Computed values

NbCo₅ [P4/mmm, No. 123] was studied in r2SCAN, where its bulk elastic modulus equals 223 GPa. The (012) surface of Li10Mg(PO4)4 [Pm] was studied in r2SCAN, where its surface energy per unit area equals 0.71 J/m^2.